Simulation summary

- the reaction Ti(CH3)2(Cp)* → Ti(CH3)(Cp)* + CH3* on N/Ti-terminated TiN(100): harmonic transition-state theory on r2SCAN+rVV10//rev-vdW-DF2 (remark: the same calculation in rev-vdW-DF2 missed its lab check on barriers) log10(kf/s⁻¹) at 200 °C 1.3, log10(kf/s⁻¹) at 300 °C 3.4, log10(kf/s⁻¹) at 400 °C 4.9, log10 of the reverse rate constant in s⁻¹ at 300 °C, per site at unit coverages 6.4
- AlH3F* → AlH3* + F* step on the Al-terminated γ-TiAl(110) slab: harmonic transition-state theory on rev-vdW-DF2 (remark: this method missed its lab check on barriers; a bond is so stretched that an adsorbate may be little more than its pieces; the barrier may be far too high, as the path may not begin at the reactant's lowest pose) log10(kf/s⁻¹) at 200 °C 2.0, log10(kf/s⁻¹) at 300 °C 3.9, log10(kf/s⁻¹) at 400 °C 5.2
- CH2NH* → CHNH* + H* on the Si/Ti-terminated C54-TiSi2(131) surface (lattice parameters a < b < c): harmonic transition-state theory on RPBE//rev-vdW-DF2 log10(kf/s⁻¹) at 200 °C 7.0, log10(kf/s⁻¹) at 300 °C 8.1, log10(kf/s⁻¹) at 400 °C 8.9, log10 of the reverse rate constant in s⁻¹ at 300 °C, per site at unit coverages 9.3, log10 of the fraction of gas-phase collisions with the surface that lead to reaction at 300 °C 0.0
- the reaction CH3CHCH2* → CH3CHCH* + H* on Al-terminated RuAl(100): harmonic transition-state theory on r2SCAN+rVV10//rev-vdW-DF2 (remark: the same calculation in rev-vdW-DF2 missed its lab check on barriers) log10(kf/s⁻¹) at 200 °C 3.0, log10(kf/s⁻¹) at 300 °C 4.7, log10(kf/s⁻¹) at 400 °C 5.9, log10 of the reverse rate constant in s⁻¹ at 300 °C, per site at unit coverages 7.2, log10 of the fraction of gas-phase collisions with the surface that lead to reaction at 300 °C -6.4